Computed values

r2SCAN meta-GGA run on 2H-BaCoO3 (P63/mmc) finished: computed band gap = 0.0 eV
an optimally tuned hybrid run on ikaite (CaCO3·6H2O) finished: computed band gap = 9.5 eV
HSE06 hybrid DFT run on Hg3Te2I2 (I213) finished: computed band gap = 2.4 eV [experiment: Hg3Te2I2 (C2/c): band gap 1.93 eV]
HSE06 hybrid DFT run on BaPb2I6 (R-3) finished: computed band gap = 3.7 eV
HSE06 hybrid DFT run on tetragonal Hg3CdSe4 (I-42m) finished: computed band gap = 0.2 eV
HSE06 hybrid DFT run on orthorhombic AgCuSe (P212121) finished: computed band gap = 0.2 eV
r2SCAN meta-GGA run on orthorhombic K2AlF5·H2O (Cmcm) finished: computed band gap = 7.1 eV
HSE06 hybrid DFT run on cubic CaO2 (Pa-3) finished: computed band gap = 5.7 eV
DD-r2SCANH with spin-orbit coupling run on tetragonal Cs2SrPbI6 (P4/mmm) finished: computed band gap = 2.1 eV
HSE06 hybrid DFT run on Na2C2O4 (P21/c) finished: computed band gap = 5.1 eV
r2SCAN+U run on Cs3Ni2O5 (C2/m) finished: computed band gap = 0.2 eV
HSE06 hybrid DFT run on CsCuMo2O8 (P-3m1) finished: computed band gap = 2.4 eV
r2SCAN meta-GGA run on tetragonal CoCu2Be2 (P4/mmm) finished: computed band gap = 0.0 eV
HSE06 hybrid DFT run on tetragonal Zr5Os4Cu (P4/nmm) finished: computed band gap = 0.0 eV
HSE06 hybrid DFT run on Li7Si2O6(AsO4) (C2) finished: computed band gap = 6.6 eV
r2SCAN+U run on tetragonal CoFeTeO6 (P42nm) finished: computed band gap = 1.4 eV
r2SCANh run on orthorhombic Li3Al3Se4S2 (Pna21) finished: computed band gap = 4.7 eV
r2SCAN0 run on orthorhombic CsBeAsO4 (Pna21) finished: computed band gap = 7.5 eV
rev-vdW-DF2 run on triclinic (Br2)(Cl2)(ICl3) (P1) finished: computed band gap = 1.2 eV
HSE06 hybrid DFT run on RbBr (P63/mmc) finished: computed band gap = 5.2 eV [experiment: RbBr (Fm-3m): band gap 7.7 eV (single crystal)]
HSE06+D3 run on monoclinic KLiPbO2 (C2/m) finished: computed band gap = 3.4 eV
DD-RSH-CAM with spin-orbit coupling run on orthorhombic CdZnS2 (Pmc21) finished: computed band gap = 3.2 eV
r2SCAN meta-GGA run on tetragonal Zr5Ta3N4 (P4/mmm) finished: computed band gap = 0.0 eV
r2SCAN+rVV10 run on NaHfON (P21/m) finished: computed band gap = 3.1 eV